DFT results

At the DFT-r2SCAN level, Cu₉BaSi₄ [I4/mcm] shows a bulk modulus B0 of 130 GPa.
According to DFT-r2SCAN, MgSc₂CSb [P4/mmm] has a bulk modulus B0 of 98 GPa.